First-principles data

compound  system  functional  shortest central atom–ligand distance d(In–O) [angstrom]  maximum centre-to-ligand In–O distance [angstrom]  angle between two In–O bonds [deg]
gaseous InO(OH)⁻  doublet, anion of: hydroxooxoindium  ωB97X-D3(BJ)  1.966  2.103  114
gaseous InO(OH)⁺  doublet, cation of: hydroxooxoindium  ωB97X-D3(BJ)  1.881  1.928  174